Q: What does optB88-vdW give for PtAg2 (P-3m1)?
A: The mean density of states in a window of roughly ±0.2 eV centred on E_F is 0.374 states/eV per atom, the ⟨v_F⟩ is 8.652 10⁵ m/s, the ħω_p (directional average) is 6.847 eV, the Drude plasma frequency for light polarized in the basal plane is 7.389 eV, the Drude plasma frequency for light polarized along c is 5.610 eV and the ⟨ρλ⟩ (orientational average) is 9.533 10⁻¹⁶ Ω m².

Task: estimate the PET-OMAD-S (machine-learned potential) result for MoZrTiN3 (I4mm, tetragonal).
Answer: isotropic shear modulus μ (Hill approximation) 90.83 GPa, polycrystalline Young's modulus (Hill) 242.7 GPa, C11 414.0 GPa, C12 272.5 GPa, C13 92.59 GPa and C33 483.5 GPa

Q: What does r2SCAN give for hcp K (P6_3/mmc, hexagonal)?
A: The phonon-induced electrical resistivity parallel to the basal plane at 300 K is 3.230 uOhm cm, the phonon-induced electrical resistivity in the c direction at 300 K is 3.298 uOhm cm and the average distance an electron travels between collisions at 300 K is 70.77 nm.
Experimentally, K (Im-3m) has a resistivity of 6.1 μΩ cm (273 K, electrical conductivity) and a resistivity of 6.15 μΩ cm (273 K).

Task: estimate the PBEsol result for Na2IF (P4/mmm).
Answer: volume per atom 25.3 Å³ per atom